First-principles data

- unsupported 6-cation-layer (001) slab cleaved from ferroelectric o-ZrO<sub>2</sub> (Pca21), polar direction c, strained +3% along both in-plane directions, compensating ions added per 28 Å² cell: 1 OH⁻ on the positive side, 1 H⁺ on the negative side: r2SCAN+rVV10 (remark: not checked against measurements; includes the effect of the field from its faces' net charge) excess stress per face along the cell's 5.21 Å edge (positive if tensile) 0.98 N/m, excess stress per face perpendicular to the cell's 5.21 Å edge (positive if tensile) 0.07 N/m, magnitude of the shear excess stress per face along the cell's 5.21 Å edge 2.31 N/m